Crystal, Case, Theory, Remark, (+2/+1) charge transition level above the VBM of 4H-SiC [eV], (+1/0) charge transition level above the VBM of 4H-SiC [eV], (0/-1) charge transition level above the VBM of 4H-SiC [eV], (-1/-2) charge transition level above the VBM of 4H-SiC [eV]
interstitial C near the interface of SiO2 on 4H-SiC(1-100), "3.9 Å into the 4H-SiC from interface 1, bonded to 1 C + 2 Si at charge +2, bonded to 1 C + 3 Si at charge -2", TASK, one site in one model; the same calculation in HSE06 missed its lab check, 0.64, 1.23, 2.10, 2.57